DFT results

Compound	Space group	Case	Method	Remark	Result	expt.
Mg$_{2}$CdAuZn$_{4}$	Pm, No. 6	-	DFT (PBEsol)	doubtful: it relaxed to a cell whose proportions differ from the given one's by over 8%	ΔH$_{f}$ -0.11 eV/atom	-
RuPd$_{3}$Ir$_{2}$Si$_{3}$	Amm2, No. 38	-	PBEsol+SOC	-	calculated bandgap 0.00 eV	-
MnAl (manganese aluminum)	P4/mmm, No. 123	-	DFT (PBEsol)	-	average DOS within approximately ±0.2 eV of the Fermi level 0.539 states/eV per atom; average Fermi velocity 4.686 10⁵ m/s; near-E$_{F}$ spin polarization -39.31 %; maximum atom-resolved spin moment 2.269 μB	MnAl (τ, P4/mmm): ordered moment 1.94 μB (for Mn)
Ga4AlBN6	P3m1	-	DFT (PBEsol)	doubtful: the cell is unstable against strain in DFT	modulus of rigidity (Hill average) 68.46 GPa; polycrystalline Young's modulus (Hill) 184.8 GPa; second-order elastic constant C$_{11}$ 280.2 GPa; second-order elastic constant C$_{12}$ 216.9 GPa; second-order elastic constant C$_{13}$ 96.29 GPa; second-order elastic constant C$_{33}$ 474.2 GPa	-
TiWN	P4/nmm, No. 129	-	SevenNet-l3i5 (machine-learned potential)	without LO-TO splitting	highest optical phonon frequency at Γ 745 cm⁻¹	-
Ta$_{5}$Au	C2/m, No. 12	-	DFT (r2SCAN)	-	⟨d⟩ from the Au site to its 14 NNs 3.053 Å	-
AlTeS	P2$_{1}$/c, No. 14	+4.5% shear, axes [010] and [001]	DFT (PBEsol)	-	average DOS within approximately ±0.4 eV of the Fermi level 0.220 states/eV per atom; ΔE vs. the undeformed cell 12.97 meV per atom; τ 3.316 GPa	-
Cs$_{2}$Lu$_{2}$Bi$_{2}$S	I4/mmm, No. 139	+1.6% strain applied along the [100] axis	DFT (r2SCAN)	-	average DOS within approximately ±0.2 eV of the Fermi level 0.242 states/eV per atom; ΔE vs. the undeformed cell 2.121 meV per atom; uniaxial tensile stress (negative in compression) 1.228 GPa	-